DFT results

We ran LDA on C4Br6 (C2/m) (remark: doubtful) and found that its electron effective mass is 1.30 electron masses.